First-principles data

akimotoite (MgO₃Si) was studied in PBE, where its ΔE (vs. Pbcn phase) equals 107.2 meV per atom. Sc2Ge2Se2S3 (space group P3m1) (+1% biaxial strain in the (0001) plane) was studied in LDA, where its calculated energy gap equals 0.68 eV. Au₂Cu₂InSb (space group I4mm) was studied in PBEsol, where its c-axis resistivity–mean free path product equals 27.59 10⁻¹⁶ Ω m². GeS (space group R3m) ((0001) biaxial strain, ε = -0.75%) was studied in AM05, where its strain-induced change in total energy equals 0.821 meV per atom and its mean biaxial stress (tension positive) equals -0.852 GPa.